First-principles data

| Compound | Space group | Case | Functional | Result |
|---|---|---|---|---|
| orthorhombic ordered In$_{0.5}$Ga$_{0.5}$Te | I222 | -4.5% (001) biaxial strain, out-of-plane dimension fixed | vdW-DF-C09 | E$_{strain}$ 32.69 meV atom⁻¹; average in-plane stress (tensile positive) -4.557 GPa |
| orthorhombic In$_2$Ga$_2$PAs$_2$Sb | Pmm2 | [001] axis strained uniaxially by -1.6% | revPBE+D3(BJ) | E$_{strain}$ 1.121 meV atom⁻¹; applied uniaxial stress (σ > 0 for tension) -0.852 GPa |
| trigonal TaNbC (tantalum niobium carbide) | P3m1 | biaxially strained by +3% in the (10-10) plane | PBEsol | E$_{strain}$ 32.30 meV atom⁻¹; average in-plane stress (tensile positive) 12.06 GPa |
| BiSbSe$_3$ | - | two-dimensional (2D) nanosheet, biaxial in-plane strain ε = +1.2% | PBEsol | E$_{strain}$ 2.110 meV atom⁻¹; mean normal membrane stress (tension positive) 1.011 N/m |
| orthorhombic Ti$_2$TaPd$_3$Si$_3$ (titanium tantalum palladium silicide) | Amm2 | under +4.5% shear between [010] and [100] | MACE-MPA-0 (machine-learned potential) | E$_{strain}$ 11.01 meV atom⁻¹; shearing stress (τ) 5.250 GPa |
| Al2PCl2Br | P2/m | +4.5% shear strain between [001] and [010] | LDA | E$_{strain}$ 1.904 meV atom⁻¹; shearing stress (τ) 0.543 GPa |
| orthorhombic GaAl$_2$As$_3$ (gallium aluminum arsenide) | Imm2 | biaxially strained by +1% in the (001) plane | GFN1-xTB (tight binding) | E$_{strain}$ 1.086 meV atom⁻¹; average in-plane stress (tensile positive) 0.773 GPa |
| trigonal CdZnSSe | P3m1 | +2% (0001) biaxial strain, out-of-plane dimension fixed | Stillinger-Weber (force field) | E$_{strain}$ 9.623 meV atom⁻¹; average in-plane stress (tensile positive) 3.180 GPa |
| tetragonal Ba$_2$ZrTiO$_6$ (barium zirconium titanium oxide) | P4/mmm | [110] axis strained uniaxially by +2.4% | MACE-MPA-0+D3(BJ) (machine-learned potential) | E$_{strain}$ 5.879 meV atom⁻¹; applied uniaxial stress (σ > 0 for tension) 5.566 GPa |
| orthorhombic ordered Sn$_{0.5}$Si$_{0.5}$O$_2$ | Cmmm | biaxially strained by -2% in the (001) plane | PBEsol | E$_{strain}$ 11.52 meV atom⁻¹; average in-plane stress (tensile positive) -9.095 GPa |
| zinc-blende AlAs | F-43m | -3% (001) biaxial strain, out-of-plane dimension fixed | GFN1-xTB (tight binding) | E$_{strain}$ 20.04 meV atom⁻¹; average in-plane stress (tensile positive) -5.275 GPa |
| monoclinic BiSbSeTe$_2$ | Pm | under +4.5% shear between [010] and [100] | PET-OMAD-S+D3(BJ) (machine-learned potential) | E$_{strain}$ 4.239 meV atom⁻¹; shearing stress (τ) 1.036 GPa |